DFT results

Task: estimate the HISS result for Al4SnRhSc in #123 (+1% (100) biaxial strain).
Answer: volume per atom 17.9 A^3/atom

Q: What does r2SCAN give for Al3Cu in #221?
A: The volume per atom is 14.7 A^3/atom.

Q: What does HSE06 give for RhAuSe2 in #194 ([0001], [11-20] shear strain component = +4.5%)?
A: The avg. NN distance rNN is 2.435 Å, the minimum distance from Au to its nearest neighbors is 2.423 Å and the longest Au bond length in the first coordination shell is 2.423 Å.

Q: What does HSE06 give for Au3Ta in #59?
A: The computed Eg is 0.00 eV.

Q: What does PET-MAD-S 1.6 (machine-learned potential) give for SnSc6Te4S in #12?
A: The lowest optical phonon frequency at Γ (imaginary shown as negative) is 66.29 cm^-1.

Q: What does PBEsol give for Ti2CuAl in Pmmm (at 8 GPa)?
A: The DOS near EF (about ±0.2 eV) is 0.828 states/eV per atom.

Task: estimate the PBEsol result for CoRh5 in #123 (uniaxial strain ε = -2% along [001]).
Answer: magnetization M 0.00 μB/atom

Q: What does PBEsol give for AlAuS2 in #84 (remark: doubtful: it relaxed to a cell whose proportions differ from the given one's by over 8%)?
A: The directionally averaged hole effective mass (harmonic mean) is 0.735 m0, the Voigt–Reuss–Hill shear modulus is 7.91 GPa, the Young's modulus (Voigt–Reuss–Hill average) is 19.73 GPa, the C11 is 15.84 GPa and the C12 is 3.78 GPa.

Task: estimate the HSE06 result for AlScHgSe2Te2 in #5.
Answer: average distance from the Sc site to its 4 nearest neighbors 2.691 Å

Q: What does HSE06 give for AgZn7Pt in #42?
A: The DOS near EF (about ±0.2 eV) is 0.214 states/eV per atom.

Q: What does r2SCAN give for NbRh2Co in P4/mmm (remark: without LO-TO splitting)?
A: The highest phonon wavenumber at q = 0 (without LO–TO splitting) is 235 cm^-1.

Task: estimate the PBEsol result for cubic TiSrO3 in #221 ([001], [110] shear strain component = +4.5%).
Answer: threshold energy for strong absorption (10 per micrometer) 2.583 eV, refractive index at 589 nm 2.927, optical constant k at λ = 589 nm 0.051 and refractive index at 193 nm 1.939
As measured, unstrained TiSrO3 (Pm-3m) has a refractive index of 2.49.